Q: What does CCSD(T)//ωB97X-D3(BJ) give for gaseous Al(GeH3)Cl2 (name: dichloro(germyl)aluminium) (remark: not checked against measurements)?
A: The vertical ionisation energy (VIE) is 10.43 eV, the AIE is 9.46 eV, the vertical electron affinity is 0.19 eV, the adiabatic electron affinity is 1.26 eV and the VDE (anion) is 2.28 eV.

Task: estimate the r2SCAN-D4//ωB97X-D3(BJ) result for gaseous Co(tmeda) (name: (tetramethylethylenediamine)cobalt) (remark: not checked against measurements; a ground state's spin is unsure; not a one-electron transition, so may not be a spectrum's first strong band).
Answer: vertical ionisation energy (VIE) 4.87 eV

Q: What does r2SCAN-D4//ωB97X-D3(BJ) give for gaseous AsH2(NHMe) (name: (methylamino)arsine) (remark: not checked against measurements)?
A: The vertical ionisation energy (VIE) is 8.92 eV and the AIE is 7.99 eV.

Q: What does r2SCAN-D4//ωB97X-D3(BJ) give for gaseous Mn(iPr-amd) (name: (N,N'-diisopropylacetamidinato)manganese) (remark: not checked against measurements)?
A: The vertical ionisation energy (VIE) is 6.11 eV, the AIE is 5.85 eV, the vertical electron affinity is 0.18 eV, the adiabatic electron affinity is 0.23 eV and the VDE (anion) is 0.33 eV.

Task: estimate the B2GP-PLYP-D3(BJ)//ωB97X-D3(BJ) result for gaseous MoCp(OH) (name: (cyclopentadienyl)(hydroxo)molybdenum) (remark: not checked against measurements).
Answer: vertical ionisation energy (VIE) 6.32 eV and AIE 6.15 eV

Task: estimate the CCSD(T)//ωB97X-D3(BJ) result for gaseous LuOCl (name: chlorooxolutetium) (remark: not checked against measurements).
Answer: vertical ionisation energy (VIE) 9.30 eV, AIE 8.78 eV, vertical electron affinity 1.55 eV, adiabatic electron affinity 1.72 eV and VDE (anion) 1.71 eV

Q: What does CCSD(T)//ωB97X-D3(BJ) give for gaseous Sn(vinyl)2 (name: divinyltin) (remark: not checked against measurements)?
A: The vertical ionisation energy (VIE) is 8.22 eV, the AIE is 7.84 eV, the vertical electron affinity is 0.90 eV, the adiabatic electron affinity is 1.05 eV and the VDE (anion) is 1.03 eV.

Q: What does CCSD(T)//ωB97X-D3(BJ) give for gaseous SiF2ClI (name: chlorodifluoroiodosilane)?
A: The vertical ionisation energy (VIE) is 10.54 eV and the AIE is 10.10 eV.

Task: estimate the B2GP-PLYP-D3(BJ)//ωB97X-D3(BJ) result for gaseous ZnMe(hfac) (name: (hexafluoroacetylacetonato)(methyl)zinc) (remark: not checked against measurements).
Answer: vertical ionisation energy (VIE) 10.17 eV, AIE 9.63 eV, vertical electron affinity 1.15 eV, adiabatic electron affinity 1.69 eV and VDE (anion) 2.08 eV

Task: estimate the r2SCAN-D4//ωB97X-D3(BJ) result for gaseous InMe(NH2) (name: amido(methyl)indium) (remark: not checked against measurements).
Answer: vertical ionisation energy (VIE) 7.38 eV, AIE 6.31 eV and vertical electron affinity 0.95 eV

Task: estimate the r2SCAN-D4//ωB97X-D3(BJ) result for gaseous Sn(O2CH)2 (name: bis(formato)tin) (remark: not checked against measurements).
Answer: vertical ionisation energy (VIE) 9.41 eV, AIE 9.11 eV, EA_ad (rearranged anion structure) 1.04 eV and vertical electron detachment energy of the rearranged anion 2.06 eV

Q: What does B2GP-PLYP-D3(BJ)//ωB97X-D3(BJ) give for gaseous MoF4Cl2 (name: dichlorotetrafluoromolybdenum) (remark: not checked against measurements)?
A: The vertical ionisation energy (VIE) is 12.26 eV, the AIE is 10.99 eV, the vertical electron affinity is 3.97 eV, the adiabatic electron affinity is 4.36 eV and the VDE (anion) is 4.50 eV.

Task: estimate the CCSD(T)//ωB97X-D3(BJ) result for gaseous RuOBr (name: bromooxoruthenium) (remark: not checked against measurements; a ground state's spin is unsure; lacks the spin-orbit correction).
Answer: vertical ionisation energy (VIE) 9.34 eV

Task: estimate the CCSD(T)//ωB97X-D3(BJ) result for gaseous CrCp (name: (cyclopentadienyl)chromium).
Answer: vertical ionisation energy (VIE) 6.42 eV and AIE 6.22 eV

Q: What does B2GP-PLYP-D3(BJ)//ωB97X-D3(BJ) give for gaseous TaCl2I (name: dichloroiodotantalum) (remark: not checked against measurements; a ground state's spin is unsure)?
A: The vertical ionisation energy (VIE) is 7.35 eV, the AIE is 7.19 eV and the adiabatic electron affinity is 1.51 eV.

Q: What does ωB97M-V//ωB97X-D3(BJ) give for gaseous FeCl2 (name: iron dichloride) (remark: not checked against measurements)?
A: The vertical ionisation energy (VIE) is 10.54 eV, the AIE is 10.37 eV, the vertical electron affinity is 2.09 eV, the adiabatic electron affinity is 2.13 eV and the VDE (anion) is 2.18 eV.